DFT results

formula & symmetry & system & experimental value & theory & remark & result \\
\hline
rhombohedral CaIn₂O₄ & R3̄m & - & - & r²SCAN+rVV10 & - & density 5.366 g/cm³; mean distance to the nearest neighbour 2.092 Å; lattice constant a 3.631 Å; lattice constant c 27.13 Å; mean distance from the Ca site to its 6 nearest neighbours 2.390 Å \\
Hf3NiRh2 & P4/mmm & - & - & PBEsol & - & density 13.49 g/cm³; mean distance to the nearest neighbour 2.757 Å; lattice constant a 3.197 Å; lattice constant c 9.633 Å; mean distance from the Ni site to its 8 nearest neighbours 2.740 Å \\
triclinic Ga₂Sn₄BiAs & P1 & - & - & PBEsol & - & density 6.012 g/cm³; mean distance to the nearest neighbour 2.680 Å; lattice constant a 7.668 Å; lattice constant b 7.682 Å; lattice constant c 8.909 Å \\
TiMnAs & P-62m & - & - & PBEsol & - & density 7.372 g/cm³; mean distance to the nearest neighbour 2.437 Å; lattice constant a 6.290 Å; lattice constant c 3.505 Å; mean distance from the Mn site to its 12 nearest neighbours 2.655 Å \\
orthorhombic La₂YBiO₄Te₂ & Amm2 & - & - & PBEsol & - & density 7.287 g/cm³; mean distance to the nearest neighbour 2.511 Å; lattice constant a 5.677 Å; lattice constant b 5.678 Å; lattice constant c 12.65 Å; mean distance from the Y site to its 4 nearest neighbours 2.241 Å \\
monoclinic Rb₂GeBr₃Cl₂I & Cm & Cm order with 50% unlike pairs & - & PBEsol & - & density 3.943 g/cm³; mean distance to the nearest neighbour 2.709 Å; lattice constant a 10.46 Å; lattice constant b 10.57 Å; lattice constant c 10.38 Å; β of the conventional cell 91.00 ° \\
Pb2Hg2S3Te & Pmmm & - & - & r2SCAN & - & density 8.386 g/cm³; mean distance to the nearest neighbour 2.888 Å; lattice constant a 4.124 Å; lattice constant b 6.039 Å; lattice constant c 8.263 Å; mean distance from the Pb site to its 6 nearest neighbours 2.952 Å \\
tetragonal MnTe & P4/nmm & - & MnTe (hexagonal, P63/mmc): density = 6.2 g/cm³ & rVV10 & not the ground state & density 6.650 g/cm³; mean distance to the nearest neighbour 2.588 Å; lattice constant a 3.740 Å; lattice constant c 6.518 Å; mean distance from the Mn site to its 8 nearest neighbours 2.616 Å \\
rhombohedral AlGa₄NAs₄ & R3m & - & - & r2SCAN & - & density 5.105 g/cm³; mean distance to the nearest neighbour 2.293 Å; lattice constant a 3.843 Å; lattice constant c 47.26 Å; mean distance from the Al site to its 3 nearest neighbours 2.263 Å \\
FePt2Ag & P4/mmm & - & - & PBEsol & - & density 15.80 g/cm³; mean distance to the nearest neighbour 2.644 Å; lattice constant a 2.755 Å; lattice constant c 7.672 Å; mean distance from the Ag site to its 12 nearest neighbours 2.829 Å \\
monoclinic MgSnN₂ & Cm & - & - & r2SCAN & - & density 5.078 g/cm³; mean distance to the nearest neighbour 2.053 Å; lattice constant a 11.28 Å; lattice constant b 3.402 Å; lattice constant c 5.921 Å; β of the conventional cell 100.1 ° \\
tetragonal Hf₅As₄ & I4/m & - & - & r2SCAN & - & density 9.817 g/cm³; mean distance to the nearest neighbour 2.676 Å; lattice constant a 10.48 Å; lattice constant c 3.675 Å; mean distance from the As site to its 6 nearest neighbours 2.734 Å \\
monoclinic WOI₃ & C2/m & - & - & r²SCAN+rVV10 & - & density 6.465 g/cm³; mean distance to the nearest neighbour 2.380 Å; lattice constant a 14.35 Å; lattice constant b 3.794 Å; lattice constant c 12.37 Å; β of the conventional cell 117.6 ° \\
Zr & Fm-3m & - & Zr (hcp, P63/mmc): density = 6.57 g/cm³ (293 K) & PBEsol & - & density 6.804 g/cm³; mean distance to the nearest neighbour 3.158 Å; lattice constant a 4.466 Å \\
orthorhombic Ni₂SbPO₈ & Imm2 & - & - & r2SCAN & - & density 5.861 g/cm³; mean distance to the nearest neighbour 1.784 Å; lattice constant a 6.233 Å; lattice constant b 6.302 Å; lattice constant c 5.744 Å; mean distance from the P site to its 6 nearest neighbours 1.736 Å \\
tetragonal Cs₃InF₆ & I4/mmm & - & - & r2SCAN & - & density 4.448 g/cm³; mean distance to the nearest neighbour 2.329 Å; lattice constant a 6.781 Å; lattice constant c 10.19 Å; mean distance from the In site to its 6 nearest neighbours 2.092 Å \\